Computed values

| Formula | Space group | System | Theory | Remark | Result |
|---|---|---|---|---|---|
| Sr<sub>2</sub>Pt<sub>2</sub>Pd<sub>2</sub>P<sub>3</sub> | #119 | (100)-oriented surface, 6.3 Å film | r2SCAN+D3(BJ)-ATM | doubtful: it includes the strain energy of another functional's geometry | surface energy 1.40 J/m^2 |
| In<sub>2</sub>Sb<sub>2</sub>SeTe<sub>5</sub> | #8 | neutral Te vacancy (VTe) (site 3 of 5), 30-atom cell | r²SCAN | doubtful: the average over energy may be far from the value at the Fermi level itself, and can even change the other way | density of states N(E) averaged over approximately E<sub>F</sub> ± 0.4 eV 0.155 states/eV per atom |